{"compound": "Ta3MoN4", "space_group": "P-6m2, hexagonal", "method": "LAK", "volume [Å^3/atom]": 10.9}
{"compound": "TiRu6P4", "space_group": "P-6m2, hexagonal", "method": "DFT-PBEsol", "volume [Å^3/atom]": 13.3}
{"compound": "In2AlGaTe4", "space_group": "I-42m, tetragonal", "method": "DFT-r2SCAN", "volume [Å^3/atom]": 31.2}
{"compound": "InGaPSb", "space_group": "R3m, rhombohedral", "method": "DFT (LDA)", "volume [Å^3/atom]": 26.4}
{"compound": "Yb6LuScO2", "space_group": "Fm-3m, cubic", "method": "HSEsol", "volume [Å^3/atom]": 24.6}
{"compound": "AuZn4", "space_group": "I4/mmm, tetragonal", "method": "MACE-MPA-0 (machine-learned potential)", "volume [Å^3/atom]": 15.7}
{"compound": "SiSSe", "space_group": "Ima2, orthorhombic", "system": "at 4 GPa", "method": "rVV10", "volume [Å^3/atom]": 22.5}
{"compound": "Co2MnIn", "space_group": "Fm-3m, cubic", "method": "DFT-r2SCAN", "volume [Å^3/atom]": 13.5}
{"compound": "AgAu2TeSe3I", "space_group": "Cm, monoclinic", "system": "+3% uniaxial strain along [001]", "method": "rev-vdW-DF2", "remark": "doubtful: it relaxed to a cell whose proportions differ from the given one's by over 8%", "volume [Å^3/atom]": 27.8}
{"compound": "Al5PAsSb3", "space_group": "Imm2, orthorhombic", "method": "DFT-r2SCAN", "volume [Å^3/atom]": 26.1}
{"compound": "Al2NP", "space_group": "Pmc2_1, orthorhombic", "system": "-2% biaxial strain in the (010) plane", "method": "PET-OMat-S (machine-learned potential)", "volume [Å^3/atom]": 14.6}
{"compound": "CsBaCl3", "space_group": "P4/mbm, tetragonal", "method": "DFT (LDA)", "volume [Å^3/atom]": 36.3}
{"compound": "CdHgZn2S4", "space_group": "R3m", "method": "r2SCAN+rVV10", "volume [Å^3/atom]": 22.2}
{"compound": "ZrIr2In", "space_group": "I4/mmm, tetragonal", "method": "DFT (LDA)", "volume [Å^3/atom]": 16.5}
{"compound": "Li6S2Se", "space_group": "I4/mmm, tetragonal", "system": "-0.75% biaxial strain in the (001) plane", "method": "optB88-vdW", "volume [Å^3/atom]": 16.0}
{"compound": "BaAg2SnS2Te2", "space_group": "C2", "method": "HISS+SOC", "volume [Å^3/atom]": 30.1}
{"compound": "BaPdSn", "space_group": "P6_3/mmc, hexagonal", "method": "DFT-PBEsol", "volume [Å^3/atom]": 29.4}
{"compound": "Mg2LaCu", "space_group": "F-43m", "method": "DFT-r2SCAN", "volume [Å^3/atom]": 22.8}
{"compound": "Cd4Zn2SeS3Te2", "space_group": "C2, monoclinic", "method": "PET-OMAD-S+D3(BJ) (machine-learned potential)", "volume [Å^3/atom]": 25.3}
{"compound": "Ti3S2Se4", "space_group": "P3m1, trigonal", "method": "r2SCAN+D3(BJ)", "volume [Å^3/atom]": 20.9}
{"compound": "RbK2Cu3As2", "space_group": "R-3m, rhombohedral", "method": "r2SCAN+D4", "volume [Å^3/atom]": 24.6}
{"compound": "Cu2InBTeSe3", "space_group": "P1, triclinic", "method": "DFT-r2SCAN", "volume [Å^3/atom]": 21.9}
{"compound": "Ga2CrN3", "space_group": "C2/m, monoclinic", "method": "PBE0", "volume [Å^3/atom]": 9.2}
{"compound": "PdNiAuIn", "space_group": "Pmmm, orthorhombic", "system": "-3% biaxial strain in the (001) plane", "method": "AM05", "volume [Å^3/atom]": 14.9}
{"compound": "K3In2Br5", "space_group": "I4/mmm, tetragonal", "method": "DFT-PBEsol", "volume [Å^3/atom]": 34.6}
{"compound": "PdGeTe4", "space_group": "P2/m, monoclinic", "method": "optPBE-vdW", "volume [Å^3/atom]": 28.1}
{"compound": "KZrTe2", "space_group": "R3m, rhombohedral", "method": "DFT-r2SCAN", "volume [Å^3/atom]": 31.7}
{"compound": "Mo2IrRh", "space_group": "P4/mmm, tetragonal", "method": "DFT-r2SCAN", "volume [Å^3/atom]": 14.6}
{"compound": "RhCu2Ga", "space_group": "P4/mmm, tetragonal", "method": "DFT-r2SCAN", "volume [Å^3/atom]": 12.6}
{"compound": "Nb2CrRu", "space_group": "Fm-3m, cubic", "method": "DFT (LDA)", "volume [Å^3/atom]": 14.6}
{"compound": "Hf2ZrN", "space_group": "Cmmm", "method": "DFT-PBEsol", "volume [Å^3/atom]": 17.2}
{"compound": "Pd5CdAs", "space_group": "P4/mmm, tetragonal", "method": "DFT-r2SCAN", "volume [Å^3/atom]": 16.1}